DFT-PBEsol gives Rb2RuClBr5 (I4mm, no. 107) a D(E) averaged from about 0.2 eV below to about 0.2 eV above EF of 0.610 states/eV per atom, an electron spin polarization in an energy window around EF of -99.71 %, a modulus of rigidity (Hill average) of 6.68 GPa, a polycrystalline Young's modulus (Hill) of 17.30 GPa, a C11 of 24.46 GPa and a C12 of 6.84 GPa.

DFT-HSE06 gives PtCu2 (Fm-3m, no. 225) a D(E) averaged from about 0.2 eV below to about 0.2 eV above EF of 0.263 states/eV per atom and a mean magnitude of the group velocity on the Fermi surface of 4.119 10⁵ m/s.